Calculated properties

When a N atom occupying an O lattice site (site 1 of 4) in CdSn3O4 (P2_1/m, #11) (1 of 16 replaced) is calculated with SevenNet-0+D3(BJ) (machine-learned potential), the ΔE_sub is 3.74 eV.

When a neutral Au-on-Mg antisite in Mg2Y3Au3Zn (Cm) (27-atom cell) is calculated with DFT-PBEsol (remark: doubtful: it relaxed to a cell whose proportions differ from the given one's by over 8%), the DOS within ~0.4 eV of E_F is 0.708 states/eV per atom.

We ran DFT (LDA) on ordered MgMo0.5W0.5N2 (C2/m, #12) (remark: doubtful: it includes the strain energy of another functional's geometry) and found that its ΔE_f is -1.54 eV per atom.

When a Zn atom occupying a Ge lattice site in MnCo2Ge (Fm-3m, #225) (1 of 8 replaced) is calculated with DFT (r2SCAN), the ΔE_sub is 1.05 eV.

We ran hybrid DFT (HSE06) on Rb substituting for K (site 1 of 2) in KSe (P-62m) (1 in 18) (remark: doubtful: it includes the strain energy of another functional's geometry) and found that its ΔE_sub is 0.08 eV.

We ran PET-MAD-S 1.6 (machine-learned potential) on InGa4AlSb6(010) (Cm, #8) (6.5 Å thin film) and found that its γ_surf is 0.50 J/m².

We ran HSE12 on RhGa4(001) (P-42_1c, #114) (9.7 Å thin film) (remark: doubtful) and found that its DOS within ~0.2 eV of E_F is 0.171 states/eV per atom.

When a S atom occupying an O lattice site (4-fold site) in GdNiO3 (Pnma, #62) (1 of 24 replaced) is calculated with DFT-PBEsol (remark: doubtful), the total magnetization of the cell is 60.32 μ_B.

When an Y atom occupying a Ba lattice site in BaCrS2 (P4/nmm, #129) (1 of 8 replaced) is calculated with DFT-PBEsol, the computed energy gap between occupied and unoccupied states is 0.000 eV.

We ran SevenNet-l3i5 (machine-learned potential) on Ti3Pd3Ge2Si (P-62m, #189) and found that its elastic modulus C44 is 62.05 GPa, its Hill-averaged Poisson ratio is 0.344, its polycrystalline P-wave velocity is 5.330 km/s, its aggregate shear-wave velocity V_S is 2.599 km/s and its Debye temperature (elastic) is 348.6 K.

We ran PBEsol+DMFT on V3Mo5N8 (P-3m1) and found that its largest local d moment surviving at long times in the paramagnet is 0.305 μ_B and its max. d-shell μ_inst is 1.730 μ_B.

We ran hybrid DFT (HSE06) on ordered In0.875Ga0.125Sb (Pmm2, #25) and found that its computed largest spacing between adjacent energy levels near the Fermi level is 0.204 eV and its computed energy gap between occupied and unoccupied states is 0.204 eV.

We ran hybrid DFT (HSE06) on Pb substituting for Ge in A15 Nb3Ge (Pm-3n) (1 in 8) and found that its ΔE_sub is 1.50 eV.

When In substituting for V in CaV2O5 (Pmmn) (1 in 8) is calculated with DFT (r2SCAN) (remark: not the ground state), the total magnetization of the cell is 6 μ_B and the max. atomic spin moment m_s is 0.777 μ_B.

When Ge2O3 (R-3, #148) is calculated with rev-vdW-DF2, the m_h* (harmonic average over directions) is 0.843 m0.

We ran SevenNet-l3i5 (machine-learned potential) on Sr4PbSe5(100) (I4/m, #87) (14.7 Å thin film) and found that its γ_surf is 0.43 J/m².

We ran DFT (r2SCAN) on a neutral Zr monovacancy in ordered Hf0.5Zr0.5V2 (F-43m, #216) (calculated in a cell of 24 atoms) and found that its DOS within ~0.4 eV of E_F is 1.413 states/eV per atom.

We ran PET-OMat-S (machine-learned potential) on Ba3SrCa2Pd3Ag3 (C2, #5) and found that its aggregate shear-wave velocity V_S is 1.593 km/s and its Debye temperature (elastic) is 169.1 K.

We ran mBEEF on NiTe(100) (I4/m, #87) (13.6 Å thin film) and found that its work function Φ is 4.70 eV.

We ran DFT (r2SCAN) on neutral antisite Ti on the Pt sublattice (site 2 of 4) in Ti2Pt9Ge (P4/mmm, #123) (calculated in a cell of 24 atoms) and found that its mean outward NN displacement Δr around the defect is -0.001 Å and its largest displacement of a host atom is 0.081 Å.

When a neutral Hf monovacancy in Hf2GaN (P6_3/mmc, #194) (32-site supercell, all Δμ = 0 relative to the elemental phases) is calculated with DFT-PBEsol, the E_form is 3.13 eV.

We ran r2SCAN+SOC on substitutional Pb (14-fold site) in A15 Cr (1 of 32 replaced) and found that its DOS within ~0.4 eV of E_F is 0.780 states/eV per atom.

When Mn substituting for Co in ZrRuCoGa (F-43m) (12.5% Mn) is calculated with DFT (r2SCAN) (remark: doubtful), the DOS within ~0.4 eV of E_F is 0.265 states/eV per atom, the DOS spin polarization near E_F is 44.94 %, the total magnetization of the cell is 4.09 μ_B and the max. atomic spin moment m_s is 3.560 μ_B.

We ran HISS on GdSi (Pnma, #62) and found that its computed E_gap is 0.00 eV.

When V2W(10-10) (P-3m1, #164) (14.7 Å thin film) is calculated with DFT-PBEsol, the work function Φ is 3.95 eV.

We ran DFT-PBEsol on a (001) slab of CaZnSn (film thickness ~8 Å, plane indexed on the ordered lattice, Cd replacing the outermost Ca atoms) and found that its work function Φ is 3.99 eV.

We ran WC on ZrGe2N4 (I-42d, #122) (remark: doubtful: it includes the strain energy of another functional's geometry) and found that its ΔE_f is -0.52 eV per atom.

When a neutral Ag vacancy (3-fold site) in Ag5Hg4P8Cl5 (C2/m) (44-atom cell) is calculated with r2SCAN+D3(BJ) (remark: doubtful), the total magnetization of the cell is 0.000 μ_B and the max. atomic spin moment m_s is 0.000 μ_B.

We ran SCAN+rVV10 on Ti2CO (I4_1/amd, #141) (remark: doubtful: it includes the strain energy of another functional's geometry) and found that its ΔE_f is -2.01 eV per atom.

We ran r2SCAN+D3(BJ) on a free-standing 2D crystal of TiCl2 and found that its ionization energy is 4.37 eV.

We ran rVV10 on a free-standing 2D crystal of PtTeSe4 (P-1, #2) (3L) and found that its ionization energy is 5.16 eV.

We ran DFT (LDA) on I substituting for Te in PbCd3Se3Te (Pmm2) (1 in 4) (remark: doubtful: it includes the strain energy of another functional's geometry) and found that its ΔE_sub is 0.48 eV.